Calculated properties

At the r²SCAN+rVV10 level, a shorted capacitor of tetragonal (P4mm) KNbO3 (001) between Ni-ended NiAl(001) electrodes (17 cation planes thick, ending in NbO2, CsCl-type NiAl strained to fit the film, abrupt single-domain model) (remark: not checked against measurements; sensitive to the k-mesh; carriers spilled into the film in r2SCAN+rVV10, so barriers and fields reflect a pinned band edge, not the interface) shows a D-field in the middle of the film of 30.0 μC/cm2.